{"formula": "orthorhombic MgGa₂O₄ (magnesium gallate)", "sg": "Pnma", "case": "sheared by +2.25% between the [100] and [010] axes", "xc": "PET-OMAD-S (machine-learned potential)", "strain energy per atom [meV per atom]": 0.827, "shear stress τ [GPa]": 1.231}
{"formula": "triclinic SrAg₂SnS₃Se", "sg": "P1", "case": "[010] axis strained by +1.5%, remaining dimensions unchanged", "xc": "PET-OMat-S (machine-learned potential)", "remark": "doubtful: a control may not isolate what it is meant to, or may not be quite as described", "strain energy per atom [meV per atom]": 0.720, "uniaxial stress σ (positive in tension) [GPa]": 0.567}